Simulation summary

* InGaZnO4 (P2/m), Al on Zn's site next to a vacancy of Zn, Ga and Zn ordered in rows, charge -1, atom: Al with 5 O at 1.81 to 1.97 Å, part of the defect: DFT-r2SCAN ground-state Bader charge of Al 2.51 e
* corundum (Al2O3), (V_O–H_i) defect complex, charge -3, atom: Al with 1 H at 1.66 Å, 3 O at 2.00 to 2.59 Å and 4 Al at 2.50 to 2.59 Å, 1.1 Å from the defect: DFT-r2SCAN (remark: leaves out electrons in basins with no nucleus) ground-state Bader charge of Al 1.93 e, Δq_Bader(Al) relative to the pristine bulk -0.58 e
* Si(100)-(2×1) with every dimer capped by one OH and one H, the OH groups aligned on one side of the row, Al atom (in AlCl; bonded to Cl, and to 2 O of the surface) of the adsorbed product of the step O-H* + O-AlCl2* → (O)2AlCl* + HCl (earlier: AlCl3 monomer binds at O-H and loses Cl as HCl), adsorption density 0.85 nm⁻²: r²SCAN on r²SCAN+rVV10 geometries (remark: the product may have lower forms) ground-state Bader charge of Al 2.42 e, net Bader charge of the core-ionized aluminum atom, core-hole charge included 2.69 e, Bader electrons gained by the adsorbate upon core-hole creation (overestimates the charge transfer) 0.47
* Mo2C (Pbcn), Al migration by the interstitial mechanism, axes a < c < b: DFT-r2SCAN QTAIM (Bader) net atomic charge of Al at the saddle point 1.83 e, m_Al at the TS 0.0 μ_B, defect relaxation volume in the saddle-point configuration 14.5 Å3, nearest aluminum-carbon distance at the transition state 2.14 Å, nearest aluminum-molybdenum distance at the transition state 2.30 Å